Mg3BiSb (space group P3m1) by r²SCAN+rVV10 -> elastic shear modulus 19.2 GPa, E-modulus 50.5 GPa, Poisson's ratio 0.31, density ρ 5.02 g/cm3, bulk modulus B 44.7 GPa, universal anisotropic index 0.98
LaY2ScBi4 (space group P2/m) by r²SCAN+rVV10 -> elastic shear modulus 34.2 GPa, E-modulus 85.9 GPa, Poisson's ratio 0.26, density ρ 7.90 g/cm3, bulk modulus B 58.8 GPa, universal anisotropic index 1.3
CaAg (space group Cmcm) by r2SCAN -> elastic shear modulus 14.7 GPa, E-modulus 39.1 GPa, Poisson's ratio 0.33, density ρ 4.58 g/cm3, bulk modulus B 37.7 GPa, universal anisotropic index 0.79
V2MoZn (space group P4/mmm) by r2SCAN -> elastic shear modulus 91.2 GPa, E-modulus 230 GPa, Poisson's ratio 0.26, density ρ 7.72 g/cm3, bulk modulus B 157 GPa, universal anisotropic index 0.17